{"formula": "PtCo5", "sg": "Cmmm", "xc": "SevenNet-0 (machine-learned potential)", "lowest optical-branch frequency at the BZ center (negative for an imaginary mode) [1/cm]": 102.7}
{"formula": "Li2GeSSe2", "sg": "Cmc21", "xc": "DFT (PBEsol)", "lowest optical-branch frequency at the BZ center (negative for an imaginary mode) [1/cm]": 49.01}
{"formula": "Ti3MoC4", "sg": "I4/mmm", "xc": "PET-MAD-S 1.6 (machine-learned potential)", "Voigt–Reuss–Hill shear modulus [GPa]": 163.1, "VRH-averaged elastic modulus E [GPa]": 404.4, "elastic constant C11 [GPa]": 557.8, "elastic constant C12 [GPa]": 112.8, "elastic constant C13 [GPa]": 111.0, "elastic constant C33 [GPa]": 550.2}
{"formula": "AlIrRuZr", "sg": "F-43m", "xc": "DFT (r2SCAN)", "volume per atom [Å3/atom]": 15.5}